First-principles data

We ran DFT (PBEsol) on the band of the Si-O stretch of OH bonded to Si (mixed with the motion of the slab's own bonds; the lower in wavenumber of 2 such; one mode per cell) at the reacting site before the step O-H* + O-MoOCl3* → (O)2MoOCl2* + HCl (earlier: MoOCl4 binds at O-H and loses Cl as HCl) on amorphous SiO2 with 4.1 OH per nm² (1.5 nm² cell) (remark: such values missed their lab check in r2SCAN+rVV10; one small patch, and a learned potential made the glass) and found that its harmonic vibrational wavenumber ν̃ is 911 cm⁻¹.